Computed values

We ran DFT (r2SCAN) on Y-doped wurtzite AlN with Y on 16.7% of cation sites, confined to alternate (0001) planes (relaxed lattice, Al$_{40}$Y$_8$N$_{48}$ simulation cell, single ferroelectric domain) (remark: the same calculation in r2SCAN+rVV10 missed its lab check) and found that its piezoelectric constant d33 is 7.6 pm/V, its piezoelectric constant d31 is -3.2 pm/V, its piezoelectric constant d15 is -4.5 pm/V and its piezoelectric constant d33,f of a clamped film (along c) is 5.10 pm/V.
We ran DFT (LDA) on wurtzite AlN with B on 12.5% of the cation sites and Gd on 12.5% of the cation sites (stress-free, one quasi-random Al36B6Gd6N48 cell, single domain) (remark: the same calculation in r2SCAN+rVV10 missed its lab check) and found that its piezoelectric constant d33 is 10.4 pm/V, its piezoelectric constant d31 is -4.7 pm/V, its piezoelectric constant d15 is -6.3 pm/V and its piezoelectric constant d33,f of a clamped film (along c) is 5.93 pm/V.
When AlN (wurtzite), In content 8.33% and La content 8.33% of cation sites (zero stress, one Al$_{40}$In$_4$La$_4$N$_{48}$ special quasirandom structure (SQS), single-domain) is calculated with DFT (r2SCAN) (remark: the same calculation in r2SCAN+rVV10 missed its lab check), the piezoelectric constant d33 is 6.1 pm/V, the piezoelectric constant d31 is -2.6 pm/V, the piezoelectric constant d15 is -5.1 pm/V and the piezoelectric constant d33,f of a clamped film (along c) is 4.36 pm/V.
When wurtzite GaN with Ca on 16.7% of the cation sites and Hf on 16.7% of the cation sites (stress-free, one quasi-random Ga32Ca8Hf8N48 cell, single domain) is calculated with DFT (PBEsol) (remark: the same calculation in r2SCAN+rVV10 missed its lab check), the piezoelectric constant d33 is 12.0 pm/V, the piezoelectric constant d31 is -5.2 pm/V, the piezoelectric constant d15 is -4.7 pm/V and the piezoelectric constant d33,f of a clamped film (along c) is 6.61 pm/V.
We ran hybrid DFT (HSE06) on wurtzite GaN with Be on 6.25% of the cation sites and compensating vacancies on 2.08% of the N sites (stress-free, one quasi-random Ga45Be3N47 cell, single domain) (remark: the same calculation in r2SCAN+rVV10 missed its lab check) and found that its piezoelectric constant d33 is 2.6 pm/V, its piezoelectric constant d31 is -1.3 pm/V, its piezoelectric constant d15 is -2.8 pm/V and its piezoelectric constant d33,f of a clamped film (along c) is 2.00 pm/V.
We ran hybrid DFT (HSE06) on wurtzite Al$_{0.83}$Sc$_{0.17}$N with 2.08% Gd on the cation sublattice (zero stress, one Al$_{39}$Sc$_8$GdN$_{48}$ special quasirandom structure (SQS), single-domain) (remark: the same calculation in r2SCAN+rVV10 missed its lab check) and found that its piezoelectric constant d33 is 10.7 pm/V, its piezoelectric constant d31 is -4.2 pm/V, its piezoelectric constant d15 is -3.0 pm/V and its piezoelectric constant d33,f of a clamped film (along c) is 6.99 pm/V.
We ran DFT (LDA) on aluminum-doped HfO$_2$ in the polar Pca2_1 phase, Al on 6.25% of cation sites with compensating V_O on 1.56% of O sites (zero stress, single Hf$_{30}$Al$_2$O$_{63}$ SQS, single domain, axis 1 ∥ long axis, axis 3 ∥ P (fluorite reference)) (remark: not checked against measurements) and found that its piezoelectric constant d33 is -2.0 pm/V, its piezoelectric constant d31 is -2.1 pm/V, its piezoelectric constant d32 is -2.3 pm/V, its piezoelectric constant d15 is -3.3 pm/V, its piezoelectric constant d24 is 12.5 pm/V and its piezoelectric constant d33,f of a clamped film (along c) is -3.41 pm/V.
When wurtzite ZnO with Al on 8.33% of the cation sites and compensating vacancies on 4.17% of the cation sites (stress-free, one quasi-random Zn42Al4O48 cell, single domain) is calculated with DFT (r2SCAN) (remark: the same calculation in r2SCAN+rVV10 missed its lab check), the piezoelectric constant d33 is 12.1 pm/V, the piezoelectric constant d31 is -5.8 pm/V, the piezoelectric constant d15 is -12.3 pm/V and the piezoelectric constant d33,f of a clamped film (along c) is 6.32 pm/V.
We ran DFT (r2SCAN) on wurtzite ZnO with 8.33% Be on the cation sublattice (zero stress, one Zn$_{44}$Be$_4$O$_{48}$ special quasirandom structure (SQS), single-domain) (remark: the same calculation in r2SCAN+rVV10 missed its lab check) and found that its piezoelectric constant d33 is 10.2 pm/V, its piezoelectric constant d31 is -5.1 pm/V, its piezoelectric constant d15 is -11.3 pm/V and its piezoelectric constant d33,f of a clamped film (along c) is 5.24 pm/V.
When wurtzite-type GaN containing O at 6.25% of anion sites and charge-balancing cation vacancies at 2.08% of cation sites (relaxed lattice, Ga$_{47}$N$_{45}$O$_3$ simulation cell, single ferroelectric domain) is calculated with DFT (LDA) (remark: the same calculation in r2SCAN+rVV10 missed its lab check), the piezoelectric constant d33 is 2.8 pm/V, the piezoelectric constant d31 is -1.6 pm/V, the piezoelectric constant d15 is -3.7 pm/V and the piezoelectric constant d33,f of a clamped film (along c) is 2.03 pm/V.
We ran r²SCAN+rVV10 on wurtzite AlN with 16.7% Nd on the cation sublattice (zero stress, one Al$_{40}$Nd$_8$N$_{48}$ special quasirandom structure (SQS), single-domain) (remark: this method missed its lab check) and found that its piezoelectric constant d33 is 6.3 pm/V, its piezoelectric constant d31 is -3.0 pm/V, its piezoelectric constant d15 is -5.7 pm/V and its piezoelectric constant d33,f of a clamped film (along c) is 4.24 pm/V.
When AlN (wurtzite), Be content 8.33% and Ge content 8.33% of cation sites (zero stress, one Al$_{40}$Be$_4$Ge$_4$N$_{48}$ special quasirandom structure (SQS), single-domain) is calculated with DFT (PBEsol) (remark: the same calculation in r2SCAN+rVV10 missed its lab check), the piezoelectric constant d33 is 5.7 pm/V, the piezoelectric constant d31 is -2.3 pm/V, the piezoelectric constant d15 is -2.8 pm/V and the piezoelectric constant d33,f of a clamped film (along c) is 4.28 pm/V.
When wurtzite AlN with 16.7% Gd on the cation sublattice (zero stress, one Al$_{40}$Gd$_8$N$_{48}$ special quasirandom structure (SQS), single-domain) is calculated with DFT (PBEsol) (remark: the same calculation in r2SCAN+rVV10 missed its lab check), the piezoelectric constant d33 is 9.7 pm/V, the piezoelectric constant d31 is -4.3 pm/V, the piezoelectric constant d15 is -4.9 pm/V and the piezoelectric constant d33,f of a clamped film (along c) is 6.17 pm/V.
When wurtzite AlN with 16.7% Y on the cation sublattice (zero stress, one Al$_{40}$Y$_8$N$_{48}$ special quasirandom structure (SQS), single-domain) is calculated with DFT (PBEsol) (remark: the same calculation in r2SCAN+rVV10 missed its lab check), the piezoelectric constant d33 is 11.5 pm/V, the piezoelectric constant d31 is -4.9 pm/V, the piezoelectric constant d15 is -4.6 pm/V and the piezoelectric constant d33,f of a clamped film (along c) is 7.18 pm/V.
When polar orthorhombic (Pca21) Hf0.5Zr0.5O2 with N on 9.38% of the anion sites and compensating vacancies on 4.69% of the O sites (stress-free, one quasi-random Hf16Zr16O55N6 cell, single domain, axis 1 the long one and 3 along the polarization as counted from fluorite) is calculated with DFT (LDA) (remark: not checked against measurements; the polar phase is strongly distorted; a more distorted form of the stress-free polar phase is lower), the piezoelectric constant d33 is -1.7 pm/V, the piezoelectric constant d31 is 4.0 pm/V, the piezoelectric constant d32 is -2.9 pm/V, the piezoelectric constant d15 is 2.8 pm/V, the piezoelectric constant d24 is 11.7 pm/V and the piezoelectric constant d33,f of a clamped film (along c) is -1.52 pm/V.
We ran hybrid DFT (HSE06) on wurtzite ZnO with 4.17% Mg on the cation sublattice (zero stress, one Zn$_{46}$Mg$_2$O$_{48}$ special quasirandom structure (SQS), single-domain) (remark: the same calculation in r2SCAN+rVV10 missed its lab check) and found that its piezoelectric constant d33 is 10.1 pm/V, its piezoelectric constant d31 is -4.9 pm/V, its piezoelectric constant d15 is -10.1 pm/V and its piezoelectric constant d33,f of a clamped film (along c) is 5.44 pm/V.
We ran hybrid DFT (HSE06) on wz-AlN containing substitutional C and O at anion-site fractions of 4.17% and 4.17%, respectively (relaxed lattice, Al$_{48}$C$_2$N$_{44}$O$_2$ simulation cell, single ferroelectric domain) (remark: the same calculation in r2SCAN+rVV10 missed its lab check) and found that its piezoelectric constant d33 is 5.9 pm/V, its piezoelectric constant d31 is -2.3 pm/V, its piezoelectric constant d15 is -2.6 pm/V and its piezoelectric constant d33,f of a clamped film (along c) is 4.46 pm/V.
We ran DFT (r2SCAN) on AlN (wurtzite), Ca content 25% and Zr content 25% of cation sites (zero stress, one Al$_{24}$Ca$_{12}$Zr$_{12}$N$_{48}$ special quasirandom structure (SQS), single-domain) (remark: the same calculation in r2SCAN+rVV10 missed its lab check) and found that its piezoelectric constant d33 is 35.5 pm/V, its piezoelectric constant d31 is -12.2 pm/V, its piezoelectric constant d15 is -3.7 pm/V and its piezoelectric constant d33,f of a clamped film (along c) is 18.27 pm/V.
When scandium-doped ZrO$_2$ in the polar Pca2_1 phase, Sc on 6.25% of cation sites with compensating V_O on 1.56% of O sites (zero stress, single Zr$_{30}$Sc$_2$O$_{63}$ SQS, single domain, axis 1 ∥ long axis, axis 3 ∥ P (fluorite reference)) is calculated with hybrid DFT (HSE06) (remark: not checked against measurements), the piezoelectric constant d33 is -1.3 pm/V, the piezoelectric constant d31 is -3.7 pm/V, the piezoelectric constant d32 is -2.5 pm/V, the piezoelectric constant d15 is -3.6 pm/V, the piezoelectric constant d24 is 7.6 pm/V and the piezoelectric constant d33,f of a clamped film (along c) is -2.99 pm/V.
When wurtzite Al0.83Sc0.17N with compensating vacancies on 4.17% of the cation sites and compensating vacancies on 4.17% of the N sites (stress-free, one quasi-random Al38Sc8N46 cell, single domain) is calculated with DFT (PBEsol), the piezoelectric constant d33 is 20.2 pm/V, the piezoelectric constant d31 is -7.1 pm/V, the piezoelectric constant d15 is -3.0 pm/V and the piezoelectric constant d33,f of a clamped film (along c) is 12.12 pm/V.
We ran r²SCAN+rVV10 on wurtzite-structure AlN alloyed with La at 8.33% cation-site occupancy, La atoms filling entire columns along c (relaxed lattice, Al$_{44}$La$_4$N$_{48}$ simulation cell, single ferroelectric domain) (remark: this method missed its lab check) and found that its piezoelectric constant d33 is 3.5 pm/V, its piezoelectric constant d31 is -1.7 pm/V, its piezoelectric constant d15 is -5.1 pm/V and its piezoelectric constant d33,f of a clamped film (along c) is 2.64 pm/V.
When N-substituted o-HfO$_2$ (Pca2₁, polar) with N on 9.38% of anion sites and compensating vacancies on 4.69% of O sites (fully relaxed Hf$_{32}$O$_{55}$N$_6$ supercell, single-domain, x_1 along the long axis and x_3 along P, with P referenced to fluorite) is calculated with hybrid DFT (HSE06) (remark: not checked against measurements; the polar phase is strongly distorted), the piezoelectric constant d33 is 0.6 pm/V, the piezoelectric constant d31 is -2.5 pm/V, the piezoelectric constant d32 is -1.5 pm/V, the piezoelectric constant d15 is -0.8 pm/V, the piezoelectric constant d24 is 7.8 pm/V and the piezoelectric constant d33,f of a clamped film (along c) is -0.48 pm/V.
We ran r²SCAN+rVV10 on GaN (wurtzite), Zn content 8.33% and Ta content 4.17% of cation sites (zero stress, one Ga$_{42}$Zn$_4$Ta$_2$N$_{48}$ special quasirandom structure (SQS), single-domain) (remark: this method missed its lab check) and found that its piezoelectric constant d33 is 3.2 pm/V, its piezoelectric constant d31 is -1.6 pm/V, its piezoelectric constant d15 is -3.2 pm/V and its piezoelectric constant d33,f of a clamped film (along c) is 2.32 pm/V.
We ran hybrid DFT (HSE06) on Ge-alloyed polar Pca2₁ Hf$_{0.25}$Zr$_{0.75}$O$_2$ with Ge on 6.25% of cation sites (zero stress, single Zr$_{23}$Hf$_7$Ge$_2$O$_{64}$ SQS, single domain, axis 1 ∥ long axis, axis 3 ∥ P (fluorite reference)) (remark: not checked against measurements) and found that its piezoelectric constant d33 is -2.4 pm/V, its piezoelectric constant d31 is -9.7 pm/V, its piezoelectric constant d32 is -1.4 pm/V, its piezoelectric constant d15 is -11.7 pm/V, its piezoelectric constant d24 is 10.7 pm/V and its piezoelectric constant d33,f of a clamped film (along c) is -4.62 pm/V.